## Mo3Si4 (molybdenum silicide) in No. 139
anisotropic Eliashberg theory in r²SCAN results
superconducting temperature by anisotropic Eliashberg theory in r2SCAN, with any correction for spin-orbit coupling: 0.0 K

## MgZr2Ga2 intermetallic in No. 127
anisotropic Eliashberg theory in r²SCAN results
superconducting temperature by anisotropic Eliashberg theory in r2SCAN, with any correction for spin-orbit coupling: 0.0 K

## MoGa12 in Im-3m
anisotropic Eliashberg theory in r²SCAN results
superconducting temperature by anisotropic Eliashberg theory in r2SCAN, with any correction for spin-orbit coupling: 0.0 K

## Ca2Ru5Ga9 intermetallic in No. 139
anisotropic Eliashberg theory in r²SCAN results
superconducting temperature by anisotropic Eliashberg theory in r2SCAN, with any correction for spin-orbit coupling: 0.0 K

## Sc2RuCd intermetallic in No. 123
anisotropic Eliashberg theory in r²SCAN results
superconducting temperature by anisotropic Eliashberg theory in r2SCAN, with any correction for spin-orbit coupling: 0.0 K

## shandite-type Ni3In2S2
anisotropic Eliashberg theory in r²SCAN results
superconducting temperature by anisotropic Eliashberg theory in r2SCAN, with any correction for spin-orbit coupling: 0.0 K

## Ti4GaAl5 in P4/m
anisotropic Eliashberg theory in r²SCAN results
superconducting temperature by anisotropic Eliashberg theory in r2SCAN, with any correction for spin-orbit coupling: 0.0 K

## Cu3AsS4 in P-43m
anisotropic Eliashberg theory in r²SCAN results
superconducting temperature by anisotropic Eliashberg theory in r2SCAN, with any correction for spin-orbit coupling: 0.0 K